Calculated properties

zinc metasilicate (110) on a copper indium sulfide (101) substrate by r2SCAN+rVV10 → W$_{sep}$ 0.917 J m⁻², shortest interfacial contact distance 2.12 angstrom, interfacial dipole energy 0.456 eV